DFT results

formula; system; functional; remark; result
additional H atom in a-Ni50Zr50; single cell, highest saddle point on the lowest-barrier percolation path, Zr neighbors at 1.93, 1.96 and 1.97 Å, no ZPE correction; RPBE on rescaled r²SCAN geometries; "the same calculation in r2SCAN missed its lab check on diffusion barriers; for H in metallic glasses such barriers are mostly above the measured ones; a learned potential made the glass"; "activation energy of permeation (per atom, from H2 gas) 0.00 eV; activation energy of diffusion 0.67 eV"
additional F atom in a-Ru50Ta50; in one cell, at the highest saddle of the easiest endless path, with nearby atoms Ta 2.07, Ta 2.08, Ru 2.18 Å away, without zero-point energy; RPBE on rescaled r²SCAN geometries; "not checked against measurements; a saddle's energy may be too low, if the glass itself settled; for H in metallic glasses such barriers are mostly above the measured ones; a learned potential made the glass"; "activation energy of permeation (per atom, from F2 gas) -0.18 eV; activation energy of diffusion 1.71 eV"
additional H atom in a-Ta4N5; in one cell, at the highest saddle of the easiest endless path, with nearby atoms N 1.35, Ta 1.91, Ta 2.03 Å away, without zero-point energy; RPBE on rescaled r²SCAN geometries; "not checked against measurements; for H in metallic glasses such barriers are mostly above the measured ones; a learned potential made the glass"; "activation energy of permeation (per atom, from H2 gas) 1.41 eV; activation energy of diffusion 1.69 eV"
additional C atom in a-Ru50Ta50; averaged over structural models, ZPE neglected; r2SCAN meta-GGA; "not checked against measurements; for H in metallic glasses such barriers are mostly above the measured ones; a learned potential made the glass"; "activation energy of permeation (per atom, from diamond) 0.99 eV; activation energy of diffusion 1.93 eV"
additional F atom in a-TiN; averaged over structural models, ZPE neglected; PBEsol on rescaled r²SCAN geometries; "not checked against measurements; a cell of the glass isn't fully settled; for H in metallic glasses such barriers are mostly above the measured ones; a learned potential made the glass"; activation energy of permeation (per atom, from F2 gas) -1.29 eV
an extra O atom in amorphous Ti37Al27C36; mean over cells, without zero-point energy; r2SCAN meta-GGA; "not checked against measurements; for H in metallic glasses such barriers are mostly above the measured ones; a learned potential made the glass"; activation energy of permeation (per atom, from triplet O2 gas) -3.19 eV
an extra F atom in amorphous Mo2C; in one cell, at the highest saddle of the easiest endless path, with nearby atoms Mo 2.09, Mo 2.16, Mo 2.20, Mo 2.44, Mo 2.55 Å away, without zero-point energy; RPBE on rescaled r²SCAN geometries; "not checked against measurements; for H in metallic glasses such barriers are mostly above the measured ones; a learned potential made the glass"; "activation energy of permeation (per atom, from F2 gas) 0.82 eV; activation energy of diffusion 2.15 eV"
additional H atom in a-Ta50N32O18; single cell, highest saddle point on the lowest-barrier percolation path, Ta neighbors at 1.86, 1.93 and 1.96 Å, no ZPE correction; RPBE on rescaled r²SCAN geometries; "not checked against measurements; for H in metallic glasses such barriers are mostly above the measured ones; a learned potential made the glass"; "activation energy of permeation (per atom, from H2 gas) 0.70 eV; activation energy of diffusion 1.13 eV"
additional C atom in a-Ta4N5; in one cell, at the highest saddle of the easiest endless path, with nearby atoms N 1.44, Ta 2.03, Ta 2.16, Ta 2.26, Ta 2.44 Å away, without zero-point energy; RPBE on rescaled r²SCAN geometries; "not checked against measurements; for H in metallic glasses such barriers are mostly above the measured ones; a learned potential made the glass"; activation energy of permeation (per atom, from diamond) 2.94 eV
an extra H atom in amorphous Ti35Al15N50; in one cell, at the highest saddle of the easiest endless path, with nearby atoms N 1.28, Ti 1.88, Ti 1.92, Ti 2.02 Å away, without zero-point energy; RPBE on rescaled r²SCAN geometries; "not checked against measurements; for H in metallic glasses such barriers are mostly above the measured ones; a learned potential made the glass"; "activation energy of permeation (per atom, from H2 gas) 1.59 eV; activation energy of diffusion 1.87 eV"
additional O atom in a-TiSi; in one cell, at the highest saddle of the easiest endless path, with nearby atoms Si 1.71, Ti 1.95, Ti 2.25, Ti 2.26, Ti 2.47 Å away, without zero-point energy; RPBE on rescaled r²SCAN geometries; "not checked against measurements; for H in metallic glasses such barriers are mostly above the measured ones; a learned potential made the glass"; "activation energy of permeation (per atom, from triplet O2 gas) -1.49 eV; activation energy of diffusion 1.91 eV"
additional F atom in a-MoN; averaged over structural models, ZPE neglected; PBEsol on rescaled r²SCAN geometries; "not checked against measurements; for H in metallic glasses such barriers are mostly above the measured ones; a learned potential made the glass"; activation energy of permeation (per atom, from F2 gas) -0.42 eV
additional O atom in a-Ru72B28; averaged over structural models, ZPE neglected; RPBE on rescaled r²SCAN geometries; "not checked against measurements; leaves out a cell with no converged saddle; for H in metallic glasses such barriers are mostly above the measured ones; a learned potential made the glass"; "activation energy of permeation (per atom, from triplet O2 gas) 1.35 eV; activation energy of diffusion 1.44 eV"
additional N atom in a-TiSi; in one cell, at the highest saddle of the easiest endless path, with nearby atoms Si 1.81, Si 1.89, Ti 2.03, Ti 2.07, Ti 2.24 Å away, without zero-point energy; PBEsol on rescaled r²SCAN geometries; "not checked against measurements; for H in metallic glasses such barriers are mostly above the measured ones; a learned potential made the glass"; "activation energy of permeation (per atom, from N2 gas) -0.02 eV; activation energy of diffusion 2.62 eV"
an extra O atom in amorphous Ta50N32O18; in one cell, at the highest saddle of the easiest endless path, with nearby atoms Ta 1.93, Ta 1.97, Ta 2.30, Ta 2.41 Å away, without zero-point energy; RPBE on rescaled r²SCAN geometries; "not checked against measurements; the chain of hops may not join up in DFT; exchange with the host's own atoms wasn't searched, and may be easier; for H in metallic glasses such barriers are mostly above the measured ones; a learned potential made the glass"; "activation energy of permeation (per atom, from triplet O2 gas) -2.10 eV; activation energy of diffusion 1.48 eV"
additional O atom in a-MoN; averaged over structural models, ZPE neglected; RPBE on rescaled r²SCAN geometries; "not checked against measurements; an unconverged hop may be higher; leaves out a cell with no converged saddle; for H in metallic glasses such barriers are mostly above the measured ones; a learned potential made the glass"; activation energy of permeation (per atom, from triplet O2 gas) -0.16 eV
an extra N atom in amorphous WSi2; in one cell, at the highest saddle of the easiest endless path, with nearby atoms Si 1.79, Si 1.83, W 2.13, W 2.16 Å away, without zero-point energy; RPBE on rescaled r²SCAN geometries; "not checked against measurements; for H in metallic glasses such barriers are mostly above the measured ones; a learned potential made the glass"; "activation energy of permeation (per atom, from N2 gas) 1.61 eV; activation energy of diffusion 2.11 eV"
additional N atom in a-W2N; in one cell, at the highest saddle of the easiest endless path, with nearby atoms W 1.96, W 2.00, W 2.25, W 2.30, W 2.33 Å away, without zero-point energy; PBEsol on rescaled r²SCAN geometries; "not checked against measurements; exchange with the host's own atoms wasn't searched, and may be easier; for H in metallic glasses such barriers are mostly above the measured ones; a learned potential made the glass"; "activation energy of permeation (per atom, from N2 gas) 0.03 eV; activation energy of diffusion 1.86 eV"
an extra C atom in amorphous Ta2N; in one cell, at the highest saddle of the easiest endless path, with nearby atoms Ta 2.01, Ta 2.02, Ta 2.21, Ta 2.25, Ta 2.51 Å away, without zero-point energy; r2SCAN meta-GGA; "not checked against measurements; for H in metallic glasses such barriers are mostly above the measured ones; a learned potential made the glass"; "activation energy of permeation (per atom, from diamond) 0.92 eV; activation energy of diffusion 2.57 eV"
additional F atom in a-Ta4N5; in one cell, at the highest saddle of the easiest endless path, with nearby atoms Ta 2.01, Ta 2.09, N 2.18, Ta 2.31 Å away, without zero-point energy; RPBE on rescaled r²SCAN geometries; "not checked against measurements; an unconverged hop may be higher; for H in metallic glasses such barriers are mostly above the measured ones; a learned potential made the glass"; activation energy of permeation (per atom, from F2 gas) -1.18 eV
additional F atom in a-Ti42Si8N50; in one cell, at the highest saddle of the easiest endless path, with nearby atoms Si 1.71, Ti 2.23, Ti 2.40, Ti 2.42 Å away, without zero-point energy; RPBE on rescaled r²SCAN geometries; "not checked against measurements; for H in metallic glasses such barriers are mostly above the measured ones; a learned potential made the glass"; activation energy of permeation (per atom, from F2 gas) -1.76 eV
additional F atom in a-Ta2N; in one cell, at the highest saddle of the easiest endless path, with nearby atoms Ta 2.00, Ta 2.18, N 2.23, Ta 2.39, Ta 2.43 Å away, without zero-point energy; r2SCAN meta-GGA; "not checked against measurements; for H in metallic glasses such barriers are mostly above the measured ones; a learned potential made the glass"; "activation energy of permeation (per atom, from F2 gas) -1.10 eV; activation energy of diffusion 2.42 eV"
additional H atom in a-Ti35Si22N43; averaged over structural models, ZPE neglected; r2SCAN meta-GGA; "not checked against measurements; for H in metallic glasses such barriers are mostly above the measured ones; a learned potential made the glass"; "activation energy of permeation (per atom, from H2 gas) 1.07 eV; activation energy of diffusion 1.45 eV"
additional H atom in a-Cu50Zr50; in one cell, at the highest saddle of the easiest endless path, with nearby atoms Cu 1.72, Zr 2.03, Zr 2.05, Zr 2.53 Å away, without zero-point energy; PBEsol on rescaled r²SCAN geometries; "the same calculation in r2SCAN missed its lab check on diffusion barriers; for H in metallic glasses such barriers are mostly above the measured ones; a learned potential made the glass"; "activation energy of permeation (per atom, from H2 gas) -0.33 eV; activation energy of diffusion 0.61 eV"